Crystal & Space group & System & Theory & Remark & Maximum local spin moment [μ_B] \\
\hline
Ag2ZnCoTeO6 & C2 & - & hybrid DFT (HSE06) & - & 2.713 \\
Sr2GdO4(010) & Pbam & 10.0 Å thin film & hybrid DFT (HSE06) & - & 6.818 \\
K2AuCoO4 & Amm2 & - & hybrid DFT (HSE06) & - & 1.744 \\
NiTeO4 & P21/c & - & TM & - & 1.607 \\
rutile vanadium dioxide(101) & - & 4.8 Å thin film & hybrid DFT (HSE06) & - & 0.870 \\
Ga2GeO5 & Pnnm & substitutional vanadium on the Ge site, 1/4 substitution & CAM-B3LYP & doubtful: differences from other cells or methods may come from unequal k-meshes, smearings or other settings & 0.795 \\
MnFeSnF6 & C2 & - & HISS & - & 4.473 \\
triiron aluminide(100) & I4/mmm & 10.0 Å thin film & hybrid DFT (HSE06) & - & 3.176 \\
Sr5O4 & I4/m & substitutional W on the Sr site (5-fold site), 1/20 substitution & HISS & doubtful: differences from other cells or methods may come from unequal k-meshes, smearings or other settings & 1.905 \\
CoNiCuAl3(110) & P4mm & 6.1 Å thin film & DFT (LDA) & doubtful & 0.371 \\
LiVF4 & Cmmm & - & hybrid DFT (HSE06) & - & 1.878 \\
Mg2VO3 & Immm & - & mBEEF & - & 2.593 \\
RaCuB2O5 & C2 & - & LMBJ & - & 0.803 \\
VNbO4(001) & I41/a & 12.6 Å thin film & DFT (PBEsol) & - & 1.578 \\
Ba4SeTe3 & Cmmm & neutral Ba vacancy (next to 2 Se and 4 Te), 32-atom cell & DD-r²SCANH & - & 0.581 \\
β-bismuth ferrite(001) & Pnma & 8.1 Å thin film & hybrid DFT (HSE06) & not the ground state & 3.922 \\